Computed values

Formula, Symmetry, Case, Method, Remark, Result
ordered HfSe1.5Te0.5, "C2/m, #12", "point defect Bi(Te), 1 in 4", HSE06+D3(BJ), -, density of states within about 0.4 eV of the Fermi level 0.144 states/eV per atom
BaGe6, "P21/m, #11", "neutral point defect B(i), 28-atom cell", r2SCAN, -, largest shift of a host atom 0.876 Å
Ba2GaSnAs, "P21/m, #11", -, HSE06, -, calculated band gap 0.3 eV
Zr3Nb2TaGe4, "P2/m, #10", -, MS-PBEl, doubtful: it includes the strain energy of another functional's geometry, formation energy -0.7 eV/atom
Au3Ag4In2, "C2/m, #12", -, HSE06, -, density of states within about 0.2 eV of the Fermi level 0.263 states/eV per atom
(100) RuWO5 surface, "Pmma, #51", 9.6 Å film, HSE06, -, density of states within about 0.2 eV of the Fermi level 0.192 states/eV per atom
(11-20) CaAg2Se2 surface, "P-3m1, #164", 6.4 Å film, LDA, -, ionization energy 5.0 eV
(100) MnPdP surface, "P4/nmm, #129", 9.1 Å film, HSE06, -, net magnetic moment 1.1 μB/atom